{"compound": "TiSi", "space_group": "Cmmm", "system": "Ta substituting for Ti, 1 in 16", "method": "DFT-r2SCAN", "ΔE_sub [eV]": 0.63}
{"compound": "In2GaP2Sb", "space_group": "P3m1", "system": "Fe substituting for Ga, 1 in 4", "method": "PET-OMat-S (machine-learned potential)", "ΔE_sub [eV]": 1.21}
{"compound": "Ga4Al3As7", "space_group": "R3m", "system": "Sn substituting for Al (site 2 of 3), 1 in 9", "method": "DFT-PBEsol", "remark": "doubtful: it relaxed to a cell whose proportions differ from the given one's by over 8%", "ΔE_sub [eV]": 1.59}
{"compound": "Sn3GeSi2N8", "space_group": "Pm", "system": "substitutional B on the Si site (site 1 of 2), on 1 of 4 sublattice sites", "method": "DFT (LDA)", "ΔE_sub [eV]": 3.03}
{"compound": "NbMo3S7Se", "space_group": "P3m1", "system": "substitutional P on the S site (site 6 of 7), on 1 of 21 sublattice sites", "method": "DFT (LDA)", "remark": "doubtful: it includes the strain energy of another functional's geometry", "ΔE_sub [eV]": 2.21}
{"compound": "NbO", "space_group": "Pm-3m", "system": "substitutional Se on the O site, on 1 of 12 sublattice sites", "method": "DFT-PBE", "remark": "doubtful: it includes the strain energy of another functional's geometry", "ΔE_sub [eV]": 5.63}
{"compound": "1T-SnSe2", "system": "substitutional I on the Se site, on 1 of 18 sublattice sites", "method": "DFT (LDA)", "remark": "doubtful: it includes the strain energy of another functional's geometry", "ΔE_sub [eV]": -0.44}
{"compound": "Al4Se3S", "space_group": "P3m1", "system": "Cd substituting for Al (site 4 of 4), 1 in 16", "method": "r²SCAN+D3(BJ)", "ΔE_sub [eV]": 1.53}
{"compound": "rutile (TiO2)", "system": "substitutional Cl on the O site, on 1 of 16 sublattice sites", "method": "MACE-MPA-0 (machine-learned potential)", "ΔE_sub [eV]": 2.84}
{"compound": "SiGe", "space_group": "Cm", "system": "substitutional Al on the Si site (site 2 of 4), on 1 of 16 sublattice sites", "method": "DFT (LDA)", "remark": "doubtful: it includes the strain energy of another functional's geometry", "ΔE_sub [eV]": 0.56}
{"compound": "ZnWO4", "space_group": "P2/c", "system": "substitutional Cu on the Zn site, on 1 of 4 sublattice sites", "method": "DFT-PBEsol", "remark": "doubtful: it includes the strain energy of another functional's geometry", "ΔE_sub [eV]": 2.38}
{"compound": "SiSn", "space_group": "R-3m", "system": "substitutional Al on the Si site, on 1 of 14 sublattice sites", "method": "DFT-PBEsol", "ΔE_sub [eV]": 0.44}